Within ωB97M-V/SMD//B3LYP-D4, F⁻ attack on a SiH$_2$(OH)-SnH$_3$ cluster representing SiGeSn with Si–Sn bond rupture in aqueous medium (explicit solvation by 3 further H2O, 1 mol dm⁻³ etchant, by an associative mechanism) (remark: this method missed its lab check; no saddle was found, so a constrained structure stands in for it; in ωB97M-V/SMD it lies below a neighboring minimum, so is no barrier from that side) is found to have a Gibbs free energy of TS2 (Si–Sn bond cleavage) relative to the separated reactants at 25 °C of 26.4 kJ mol⁻¹.
Within r²SCAN-D4/SMD//B3LYP-D4, the aqueous cleavage of the Si-O bond of Si(OH)2-O in the ring Si(OH)2O(SiH2O)3 (a cluster model of SiO2) by HF with H3PO4 (3 further explicit waters, etchant at 1 mol/L, its parts already together, associative path) (remark: this method missed its lab check; in ωB97M-V/SMD it lies below a neighboring minimum, so is no barrier from that side) is found to have a G$_{rel}$ of transition state 2 (H transfer and Si–O bond rupture, 25 °C, zero at the isolated reactants) of 37.5 kJ mol⁻¹.
Within ωB97M-V/SMD//B3LYP-D4, water attack on the B-N bond of the boron nitride model cluster B(NH$_2$)(OH)-NHB(NH$_2$)$_2$, facilitated by H$_3$PO$_4$, in aqueous solution (explicit solvation by 3 further H2O, 1 mol dm⁻³ etchant, by an associative mechanism) (remark: this method missed its lab check; in ωB97M-V/SMD it lies below a neighboring minimum, so is no barrier from that side) is found to have a free energy of the hydrogen-transfer transition state TS2 with respect to the isolated reactants at 25 °C of -5.6 kJ mol⁻¹.
the aqueous cleavage of the Si-Si bond of SiF-Si at a corner of a ten-atom cage cut from silicon and capped with H, as on a (111) face (a cluster model of silicon) by acid hydrolysis with H3O⁺ (3 further explicit waters, etchant at 1 mol/L, associative path) was studied in r²SCAN-D4/SMD//B3LYP-D4 (remark: this method missed its lab check; no saddle was found, so a constrained structure stands in for it; probably too high, as the hydronium must stay beside the bond), where its ΔG(separated reactants → TS2) at 25 °C (H transfer with Si–Si bond breaking) equals 162.3 kJ mol⁻¹.